indium bismuth arsenide (In8BiAs9) (Cm, no. 8) (middle dopant–dopant configuration) was studied in r2SCAN0, where its calculated widest band gap in the vicinity of the Fermi level equals 1.117 eV and its calculated energy gap between occupied and unoccupied states equals 1.117 eV.
The (100) surface of LaFeSi3 (I4mm) (4.1 Å film) was studied in HISS, where its DOS near E_F (about ±0.2 eV) equals 0.151 states/eV per atom, its spin polarization near E_F equals -0.73 % and its maximum local spin moment equals 2.879 μ_B.
Within AM05, a neutral Al-site vacancy (site 5 of 5) in ordered AlAs0.4Sb0.6 (R3m, no. 160) (40-site supercell) is found to have a calculated energy gap between occupied and unoccupied states of 0.000 eV.
YPdTl (P31m) was studied in HSEsol, where its DOS near E_F (about ±0.4 eV) equals 0.505 states/eV per atom.
The (001) facet of Pd6AuZn2 intermetallic (Fmmm, no. 69) (12.0-Å-thick slab) was studied in HSEsol, where its calculated band gap equals 0.00 eV.
Within PET-OMat-S+D3(BJ) (machine-learned potential), GaBSi4P2 (I-4) is found to have a volume of 17.2 Å³/atom.
ScPtCu (I4mm) was studied in DFT (PBEsol), where its DOS near E_F (about ±0.2 eV) equals 0.528 states/eV per atom and its avg. Fermi velocity v_F equals 4.340 10⁵ m/s.
A Be-for-Mn substitution in AlB2-type manganese diboride (1-in-8 replacement) was studied in r2SCAN meta-GGA, where its DOS near E_F (about ±0.4 eV) equals 0.152 states/eV per atom, its spin polarization near E_F equals -9.00 %, its cell spin magnetic moment equals 4.505 μ_B and its maximum local spin moment equals 3.212 μ_B.
Within r2SCAN meta-GGA, the (010) facet of Ag2HgSiSe3Te (Cm, no. 8) (12.5-Å-thick slab) is found to have a calculated direct band gap of 1.116 eV.
A Hg-for-Al substitution (next to 5 Al, 2 Rh and 2 Ti) in Ti2RhCuAl8 intermetallic (P4/mmm, no. 123) (1-in-16 replacement) was studied in HSE06 hybrid DFT, where its substitution energy E_sub equals 0.58 eV.
Within DFT-LDA, Ti3Si2Ge4 (C2, no. 5) (remark: doubtful: it includes the strain energy of another functional's geometry) is found to have an enthalpy of formation of -0.54 eV/atom.
The (110) facet of gold oxide (AuO) (P21/c, no. 14) (7.8-Å-thick slab) was studied in r2SCAN meta-GGA, where its surface energy per unit area equals 1.18 J/m^2.
The (11-20) facet of potassium copper selenide (KCuSe) (P63/mmc, no. 194) (4.1-Å-thick slab) was studied in HSE12s, where its IP equals 4.36 eV.
rubidium magnesium cadmium phosphide (RbMg3CdP3) (Pmm2, no. 25) was studied in mBEEF, where its electron band mass equals 0.42 m₀.
The (100) facet of SrAgTeF (P4/nmm, no. 129) (10.7-Å-thick slab) was studied in HISS (remark: doubtful: it includes the strain energy of another functional's geometry), where its surface energy per unit area equals 0.55 J/m^2.
A neutral P-on-In antisite defect (site 1 of 4) in ordered In0.5Ga0.5P (R3m, no. 160) (48-site supercell) was studied in DFT-LDA (remark: doubtful), where its cell spin magnetic moment equals 0.125 μ_B and its maximum local spin moment equals 0.069 μ_B.
Within r2SCAN+D3(BJ)-ATM, a K-for-Rb substitution (16-fold site) in rubidium gold oxide (Rb4Au2O) (P-1, no. 2) (1-in-20 replacement) is found to have a calculated widest band gap in the vicinity of the Fermi level of 0.821 eV and a calculated energy gap between occupied and unoccupied states of 0.821 eV.
The (110) surface of CdSiP2 (I-42d) (18.0 Å film) was studied in PET-OMAD-S (machine-learned potential), where its surface energy per unit area equals 0.81 J/m^2.
A Ni-for-Nb substitution in potassium niobium oxide (KNbO3) (P4mm, no. 99) (25% Ni doping) was studied in DFT (PBEsol) (remark: doubtful: the moment doesn't fit the electron count, so bands are partly filled on this k-mesh), where its cell spin magnetic moment equals 0.628 μ_B and its maximum local spin moment equals 0.062 μ_B.
Within HSE06+D3(BJ), a P-for-O substitution (2-fold site) in copper metasilicate (CuSiO3) (Pmma, no. 51) (1-in-18 replacement) (remark: not the ground state; doubtful: it includes the strain energy of another functional's geometry) is found to have a substitution energy E_sub of 5.89 eV.
cesium vanadium molybdenum oxide (CsVMo2O8) (P-3, no. 147) was studied in DFT (PBEsol), where its maximum local spin moment equals 1.324 μ_B.
Within r2SCAN+D3(BJ), BaMg3La2 (P4/mmm) is found to have a DOS near E_F (about ±0.2 eV) of 0.918 states/eV per atom.
Within r2SCAN+rVV10, a neutral Mo-on-S antisite defect (site 2 of 2) in ordered MoSSe0.5Te0.5 (R3m, no. 160) (24-site supercell) is found to have a calculated widest band gap in the vicinity of the Fermi level of 0.430 eV and a calculated energy gap between occupied and unoccupied states of 0.000 eV.
Sc4Ir7Ge6 (Im-3m) was studied in HISS, where its DOS near E_F (about ±0.4 eV) equals 0.314 states/eV per atom.
Within r2SCAN meta-GGA, a neutral Te-site vacancy (site 2 of 7) in cadmium mercury telluride (CdHg6Te7) (R3m, no. 160) (42-atom supercell, elemental reference states) (remark: doubtful: it includes the strain energy of another functional's geometry) is found to have an energy of formation of 1.45 eV.
francium iridium fluoride (Fr3IrF6) (Fm-3m, no. 225) was studied in HSE12s, where its calculated band gap equals 4.20 eV.
The (100) facet of CoPtCu2 intermetallic (I4/mmm, no. 139) (5.5-Å-thick slab) was studied in MS-B86bl, where its DOS near E_F (about ±0.2 eV) equals 0.544 states/eV per atom, its spin polarization near E_F equals -37.97 % and its maximum local spin moment equals 2.141 μ_B.
Within SevenNet-0 (machine-learned potential), a neutral Ag-site vacancy (next to 3 S and 1 Se) in ordered AgTe0.5SSe0.5 (Cc, no. 9) (48-atom supercell, elemental reference states) is found to have an energy of formation of 0.52 eV.
Within DD-RSH-CAM, a Cu-for-Zn substitution (site 1 of 2) in ordered Cd0.4Zn0.6O (Imm2, no. 44) (1-in-9 replacement) is found to have a calculated widest band gap in the vicinity of the Fermi level of 2.381 eV, a calculated energy gap between occupied and unoccupied states of 2.381 eV, a cell spin magnetic moment of 1 μ_B and a maximum local spin moment of 0.899 μ_B. Experiment gives Cd0.4Zn0.6O (alloy, wurtzite, P63mc) an optical gap of 2.95 eV (direct, electrodeposited polycrystalline film, optical transmission).
Within HSE06 hybrid DFT, a Co-for-Ni substitution in Ru3NiAl4 intermetallic (Pmmm, no. 47) (1-in-4 replacement) is found to have a DOS near E_F (about ±0.4 eV) of 0.347 states/eV per atom.
The (110) facet of CoCu3Al4 intermetallic (P4/mmm, no. 123) (4.1-Å-thick slab) was studied in HSE06 hybrid DFT (remark: doubtful), where its spin polarization near E_F equals -14.27 %.
A Rb-for-Ba substitution (6-fold site) in barium magnesium arsenide (Ba3Mg2As4) (C2/m, no. 12) (1-in-12 replacement) was studied in optB88-vdW (remark: doubtful: it includes the strain energy of another functional's geometry), where its substitution energy E_sub equals 1.67 eV.